Calculated properties

compound, case, theory, remark, net Bader charge of the rhodium atom in the ground state [e], "QTAIM charge of Rh in the presence of the core hole, including the hole's charge [e]", range (max − min) of Rh 3d5/2 shifts over like atoms in the initial-state approximation [eV]
bare Rh(111), "surface Rh atom (bonded to 9 Rh, and to Si of the adsorbate; 0.1 Å above the adsorbate-free surface's top heavy atom; one of 2 alike) beside reacted SiH2I2 (split into SiH (on Rh), H (on Rh) and 2 × I (on Rh)), coverage 1.01 per nm²", r2SCAN on r2SCAN+rVV10 geometries, other products may be lower, -0.33, -0.37, 0.19